Calculated properties

Calculations on a two-dimensional (2D) nanosheet of monoclinic In5GaTeSe5 in #8 (1-layer) with DFT-LDA (remark: doubtful) yield an electron affinity χ of 4.6 eV. Calculations on a two-dimensional (2D) nanosheet of trigonal Hf2ZrS3Se3 in #157 (layer count 2) with HSE06+D3 (remark: doubtful: the run may have ended in a false, metastable or unconverged electronic or spin state) yield an electron affinity χ of 5.0 eV. With BEEF-vdW, we obtain for a two-dimensional (2D) nanosheet of monoclinic MnTe2S6 in #12 (layer count 2) an electron affinity χ of 5.7 eV. With HISS, we obtain for the (11-20) surface of trigonal ordered In0.5Al0.5Sb0.5As0.5 in #156 (film 13.0 angstroms in thickness) an electron affinity χ of 3.9 eV. Calculations on the (11-20) surface of trigonal Y2ScN3 in #164 (film 6.7 angstroms in thickness) with DFT (r2SCAN) yield an electron affinity χ of 1.7 eV. With hybrid DFT (HSE06), we obtain for the (001) surface of GeSi3 in Pmmn (5.5 Å film, hydrogen-capped) an electron affinity χ of 3.0 eV. Calculations on a sheet of AsP in P3m1 (2 layers) with r2SCAN+D3(BJ) (remark: doubtful) yield an electron affinity χ of 4.7 eV. Calculations on the (001) surface of orthorhombic Al2GeO5 in #63 (film 14.2 angstroms in thickness) with WC yield an electron affinity χ of 4.6 eV. With HSE06@PBE, we obtain for the (010) surface of orthorhombic KCNSe in #57 (film 13.4 angstroms in thickness) an electron affinity χ of 1.6 eV. With rev-vdW-DF2, we obtain for the (010) surface of monoclinic Mg3WO6 in #14 (film 10.6 angstroms in thickness) an electron affinity χ of 3.2 eV. Calculations on the (010) surface of monoclinic ordered Cd0.5Hg0.5S0.25Te0.75 in #8 (film 11.2 angstroms in thickness) with DFT (r2SCAN) yield an electron affinity χ of 4.4 eV. Calculations on the (11-20) surface of trigonal CaSn2Te3 in #164 (film 8.9 angstroms in thickness) with DFT (PBEsol) yield an electron affinity χ of 3.4 eV. With TASK, we obtain for the (10-10) surface of rhombohedral AgAlSe2 in #166 (film 6.4 angstroms in thickness) an electron affinity χ of 4.1 eV. With vdW-DF3-opt2, we obtain for the (11-20) surface of trigonal LiGeBiTe3 in #156 (film 6.4 angstroms in thickness) an electron affinity χ of 4.4 eV. Calculations on a two-dimensional (2D) nanosheet of monoclinic In2GaTeSe2 in #8 (layer count 2) with SG4 (remark: doubtful) yield an electron affinity χ of 4.0 eV. With DFT-LDA, we obtain for a sheet of Hf2SnS6 in P-31m (2 layers) an electron affinity χ of 6.1 eV. With DFT-LDA, we obtain for a two-dimensional (2D) nanosheet of triclinic MnTa2F12 in #2 (layer count 2) an electron affinity χ of 4.6 eV. Calculations on a sheet of Mg2MnCl6 with DFT-LDA yield an electron affinity χ of 5.0 eV. With AM05, we obtain for a substitutional Te impurity at the P site (Te_P) in a sheet of RhPCl2 (sublattice concentration 1/9) (remark: doubtful) an electron affinity χ of 5.4 eV. With DFT (r2SCAN), we obtain for the (001) surface of CsO3 in P21/c (7.7 Å film) an electron affinity χ of 3.4 eV. With r2SCAN+D3(BJ)-ATM, we obtain for the (100) surface of orthorhombic ordered BaSe0.8Te0.2 in #71 (film 9.4 angstroms in thickness) an electron affinity χ of 2.0 eV. With optB88-vdW, we obtain for a sheet of HfZr2TiS8 in Pm (2 layers) an electron affinity χ of 5.9 eV. Calculations on the (100) surface of tetragonal Fr2HgF2Cl2 in #139 (film 9.9 angstroms in thickness) with hybrid DFT (HSE06) yield an electron affinity χ of 2.5 eV. With HSE12, we obtain for the (010) surface of Al5PAsSb3 in Imm2 (8.4 Å film) an electron affinity χ of 4.0 eV. With DFT-LDA, we obtain for the (010) surface of monoclinic MgSe2 in #12 (film 8.9 angstroms in thickness) an electron affinity χ of 5.0 eV. With HSE06+D3, we obtain for a two-dimensional (2D) nanosheet of monoclinic ordered Hf0.75Ti0.25SSe in #8 (layer count 2) an electron affinity χ of 5.2 eV. Calculations on the (010) surface of monoclinic AuTe2Cl in #8 (film 4.0 angstroms in thickness) with DFT (PBEsol) yield an electron affinity χ of 5.4 eV. Calculations on a two-dimensional (2D) nanosheet of tetragonal ZrOTe in #129 (layer count 2) with rVV10 yield an electron affinity χ of 4.7 eV. With r2SCAN+D3(BJ), we obtain for a two-dimensional (2D) nanosheet of ordered In0.875Ga0.125Se (remark: doubtful) an electron affinity χ of 4.3 eV. With DFT (PBEsol), we obtain for the (100) surface of tetragonal ordered PbSe0.5Te0.5 in #129 (film 8.9 angstroms in thickness) an electron affinity χ of 3.9 eV. With vdW-DF2, we obtain for a two-dimensional (2D) nanosheet of monoclinic PtS2Cl2 in #12 (layer count 3) an electron affinity χ of 6.3 eV. Calculations on a two-dimensional (2D) nanosheet of monoclinic ZrBrCl in #11 (1-layer) with mBEEF yield an electron affinity χ of 4.2 eV.